Within r2SCAN+rVV10, Si-Ti co-doped m-ZrO2 (P21/c), 3.12 cat% Si and 3.12 cat% Ti (fully relaxed, single Zr30SiTiO64 SQS) (remark: not checked against measurements) is found to have a bulk modulus (Voigt–Reuss–Hill average) of 197 GPa and a polycrystalline shear modulus in the Hill approximation of 83 GPa.
Within rev-vdW-DF2, the loss of one H atom from adsorbed H2O2 to the Rh(111) surface, leaving OOH* and H*, at a CO precoverage of 9.9 per nm² (surface cell area 1.01 nm²) is found to have a length of the breaking O-H bond in the transition state of 1.54 Å, an imaginary frequency of the transition state (magnitude, rigid slab) of 696 cm-1, a Bader charge on the adsorbate in the transition state (net) of -0.21 e and a zero-point energy correction to the forward activation energy of -0.20 eV.
Within HSE06-D3(BJ)//r2SCAN+rVV10, the reaction Al(HCOO)2* + F* → Al vacancy + AlF(HCOO)2(g) at a top Al atom (originally bonded to 6 F) on α-AlF3(01-12) at its sixfold site (1.92 nm² cell) (remark: not checked against measurements; a state may be metastable) is found to have a desorption energy of the volatile etch product of 6.29 eV.
Within DD-PBE0 on HSE06 geometries, Ga on Mg's site next to Na on Mg's site in MgO (space group Fm-3m) (charge -1, spin 1/2, about C2v symmetry, nucleus: Na with 6 O at 2.21 to 2.23 Å, part of the defect, 2.89 Å from the atom with the most spin) (remark: this charge is never the stable one; the isotropic part lacks core polarization) is found to have an isotropic part of the sodium-23 hyperfine tensor of 2.05 MHz and a ²³Na axial hyperfine parameter b (with A∥ = a + 2b) of 0.41 MHz.